| Formula | Case | Theory | Remark | Result |
|---|---|---|---|---|
| gas-phase dissociation GaMe2(hmds) → GaMe2 + hmds | hmds: bis(trimethylsilyl)amido | B2GP-PLYP-D3(BJ)//ωB97X-D3(BJ) | not checked against measurements | bond dissociation energy (BDE) at 0 K 4.31 eV |
| shorted metal-ferroelectric-metal structure of Pca2_1 Hf0.5Zr0.5O2(001) with Mo(110) as top and bottom electrodes | 8 cation planes thick, ordered alloy, bcc Mo strained to fit the film, abrupt single-domain model, polarization counted from cubic fluorite, with Mo in place of all the outermost cations and 1 O added for each outermost cation at its top interface, polarized toward the top interface | RPBE on r2SCAN+rVV10 geometries | the same calculation in HSE06 missed its lab check | electron Schottky barrier height with polarization pointing away from the interface 1.47 eV; electron barrier Φe at the interface with positive bound polarization charge 2.11 eV; p-type Schottky barrier with polarisation pointing away from the interface 2.70 eV; EF − EV at the interface that the polarisation points towards 2.06 eV |